compound & space group & case & theory & result \\
\hline
LaHfN2I & P21/m & at 2 GPa & DFT-HSE06 & lowest zone-centre optic mode frequency (negative when imaginary) 50.11 cm^-1 \\
cubic AgAlHfPd & F$\bar{4}$3m & pressure: 10 GPa & SevenNet-0 (machine-learned potential) & lowest zone-centre optic mode frequency (negative when imaginary) 109.2 cm^-1 \\
tetragonal H$_4$KMgRb & I4mm & pressure: 20 GPa & DFT-PBEsol & lowest zone-centre optic mode frequency (negative when imaginary) 119.0 cm^-1; ⟨ε$_∞$⟩ 3.790; isotropically averaged refractive index n(λ → ∞) 1.947; optical anisotropy Δn (n$_e$ − n$_o$) -0.015 \\
monoclinic AlAsO$_4$ & P2$_1$ & in the unit cell of AlPO$_4$ & MACE-MPA-0 (machine-learned potential) & lowest zone-centre optic mode frequency (negative when imaginary) -26.50 cm^-1 \\